Simulation summary

1. In-Ga-O in the amorphous phase (In:Ga at. ratio 1:1), Ga atom (bonded to 4 O at 1.81 to 1.89 Å) (the lower in coupling of 2 such), pristine structure from quench run 2: r2SCAN with semicore states (remark: such values missed their lab check; a learned potential made the glass) ⁷¹Ga NMR quadrupolar coupling parameter C_Q -28.1 MHz
2. H_i at the Al3Sc(111)/TiN(111) CSL interface (Ti-terminated TiN), one solute atom per 0.87 nm², with TiN strained -3.4% and -3.4% to fit a 1:4 surface-cell match at 0° rotation: GGA-PBEsol (remark: the same calculation in r2SCAN missed its lab check; an idealized interface, with no sites tried inside the TiN; the conductor would break within itself first) free-surface minus interface segregation energy per solute atom (Rice-Wang, negative = embrittling), with the solute on the Al3Sc fracture surface 0.20 eV
3. amorphous SiO2 with 4.1 OH/nm², band of the rock of CH3 bonded to Si (mixed with the antisymmetric Si-C stretch of CH3 bonded to Si; the 2nd highest in wavenumber of 3 such; 2 modes per cell) at the reacting site after the step O-H* + SiMe3(OEt) → O-SiMe3* + EtOH, 1.5 nm² supercell: rev-vdW-DF2 (remark: such values missed their lab check in r2SCAN+rVV10; one small patch, and a learned potential made the glass; the product may have lower forms) harmonic freq. (intensity-weighted avg.) 751 cm⁻¹
4. Ir(hfac)(CO) adsorbed on Ir(211), hfac: hexafluoroacetylacetonate: RPBE//rev-vdW-DF2 (remark: the same calculation in rev-vdW-DF2 missed its lab check) formation energy with Ir(s), CH4(g), H2O(g), HF(g) and H2(g) as reference species 12.56 eV
5. removal of one hydrogen atom from an isolated CH2FCH2 molecule to leave CH2FCH, parent molecule: 2-fluoroethyl radical: B2GP-PLYP-D3(BJ)//ωB97X-D3(BJ) (remark: not checked against measurements; a ground state's spin is unsure) bond dissociation energy at 0 K 4.59 eV
6. cubic diamond (C), Na interstitial migration, path: the lowest for long-range travel, charge +1: r²SCAN migration energy ΔEm 2.03 eV
7. SiMe3(OH) adsorbed on amorphous HfO2 with 6.7 OH per nm², coverage 0.84 per nm², intact: r2SCAN+rVV10 (remark: one small patch, and a learned potential made the glass) shortest adsorbate–surface O–Hf distance 2.32 Å, shortest H···O hydrogen-bond distance in O-H···O, adsorbate as donor 1.68 Å, largest change in O-H bond length on adsorption 0.047 Å, largest change in Si-O bond length on adsorption 0.024 Å
8. clean Mo(110), reaction Zr(NMe2)4 → C8H23N4Zr* + H* (by C-H scission; Zr(NMe2)4 = tetrakis(dimethylamido)zirconium), 1.12 nm² surface unit cell: r2SCAN+rVV10 (remark: crowded by its periodic images) dTS(C–H) of the bond cleaved in the reaction 1.51 Å, lower bound for the imaginary normal-mode frequency of the first-order saddle point 1099 cm⁻¹, ΔZPE‡ relative to the separated reactants -0.14 eV
9. amorphous In2O3, In atom (neighbours O at 2.10, 2.25, 2.25, 2.26, 2.27 and 2.28 Å; nearest metal In at 3.19 Å), pristine structure from quench run 3: r2SCAN ΔSCF (remark: not checked against measurements; a learned potential made the glass) In 3d BE shift vs. mean In BE of the defect-free film 0.16 eV
10. the gas-phase dissociative electron attachment e⁻ + NbF2 → NbF + F⁻: CCSD(T)//ωB97X-D3(BJ) (remark: not checked against measurements) thermochemical threshold Eth(0 K) 3.37 eV
11. amorphous Zn2SiO4, reaction Si-O + H2O → Si-OH + H-O of one molecule with one Si-O bond, mean over 3 typical bonds: rev-vdW-DF2 on r2SCAN+rVV10 geometries (remark: the same calculation in r2SCAN+rVV10 missed its lab check on reaction energies; a learned potential made the glass; the search is unsure in glasses with a metal; at some sites the attacked bond doesn't fully break; at some sites it includes a lasting rearrangement of the glass) product-state energy with the free molecule plus empty glass as the zero of energy (negative = more stable) 0.64 eV
12. Si(CH3)2(OH)* → Si(CH3)(OH)* + CH3* on Ru(0001): optB88-vdW//rev-vdW-DF2 (remark: not checked against measurements) ΔrE for separately adsorbed species -0.29 eV
13. gas-phase oxidative addition of CH4 to Mo(CO)5 to form MoH(CH3)(CO)5: PW6B95-D3(BJ)//ωB97X-D3(BJ) (remark: the same calculation in ωB97M-V missed its lab check on activation energies) ΔH‡ (298 K, singlet path, vs. separated reactants) 113.3 kJ mol⁻¹
14. clean Rh(111), surface Rh atom (bonded to H and 9 Rh, and to B of the adsorbate; 0.1 Å above the adsorbate-free surface's top heavy atom; one of 3 alike) beside intact adsorbed BH3, coverage 1.01 × 10¹⁴ cm⁻²: PBEsol ΔSCF on r2SCAN+rVV10 geometries (remark: its lab check passed, but had no case like this) EB(Rh 3d5/2) (EF = 0, calibrated to one experimental line) 307.13 eV, ΔBE(Rh 3d5/2) vs. the substrate peak -0.08 eV
15. AsGa (space group F-43m), substitutional C on the As site at the Ga-core 90° Shockley partial, Burgers vector 1/6⟨112⟩, line along ⟨110⟩, glide plane (111), core structure: glide set, with the double-period reconstruction, one defect per 16.0 Å of line: r²SCAN nearest-neighbor distance of C at the dislocation core, charge state +1 1.97 Å, net atomic charge of C at the dislocation core from Löwdin population analysis, charge state +1 -0.78 e, distance from the dislocation core center to the most stable site, q = +1 4.7 Å, excess Voronoi cell volume in the defect-free core at its preferred segregation site (charge state +1) -0.8 %
16. C-doped polar orthorhombic HfO2 (Pca2₁) with C on 6.25% of cation sites, zero stress, single Hf30C2O64 SQS, lowest-energy unconstrained switching path found, 32 f.u. reversed: LDA (remark: not checked against measurements) polarization reversal barrier 51.2 meV per formula unit